Formula	Space group	Functional	Remark	DFT+Hubbard-I bandgap, when zero or bounded by a 4f state [eV]
EuBi3O4Cl4	Pmm2	PBEsol with Hubbard-I f levels	-	2.7
CsEuCl3	Pm-3m	PBEsol with Hubbard-I f levels	-	2.8
PuCoC2	Amm2	PBEsol with Hubbard-I f levels	-	0.0
Ba2PrTaO6	C2/m	PBEsol with Hubbard-I f levels	probably, if the other bands' is wider than in PBEsol	4.4
Sm5CuBi3	P63/mcm	PBEsol with Hubbard-I f levels	-	0.0
NaEuMo2O8	I-4	PBEsol with Hubbard-I f levels	-	3.1